First-principles data

LaHfTaO6 (Pna21), (210) facet, against: SiC | r2SCAN meta-GGA (remark: about 0.6 eV more on a face of like energy) | semi-local DFT ionization potential (IP): 6.42 eV | depth of the conduction band minimum below the vacuum level in semilocal DFT: 1.80 eV
KZnAs (P63/mmc) | r2SCAN+rVV10 | mass per unit volume: 3.87 g/cm3 | energy relative to the most stable decomposition products: -100 meV/atom | E_coh per atom: 2.48 eV/atom